First-principles data

## InGa3TeSe3 (space group P3m1)
PBE+D3(BJ) results
remark: doubtful
elastic constant C$_{44}$: 10.08 GPa
Voigt-Reuss-Hill Poisson ratio ν$_{VRH}$: 0.292

## kyanite (Al2SiO5) (space group P-1), at 3 GPa
r²SCAN results
reciprocal of the direction-averaged inverse hole effective mass: 2.333 mₑ